Simulation summary

Bi₂PdS₆ (C2/m, no. 12); rev-vdW-DF2; mean distance d_avg of the 5 nearest atoms from the Bi site 2.906 Å